Simulation summary

Q: What does GGA-PBE give for a neutral missing Nb atom (VNb) (site 1 of 2) in trigonal TiNb2Mo2N5 in P3m1 (simulation box of 40 atoms)?
A: The near-Fermi-level density of states (DOS, window half-width ≈ 0.4 eV) is 0.395 states/eV per atom.

Task: estimate the r²SCAN result for B substituting for C (site 2 of 3) in Ta4WC5 in R-3m (1 in 20).
Answer: near-Fermi-level density of states (DOS, window half-width ≈ 0.4 eV) 0.330 states/eV per atom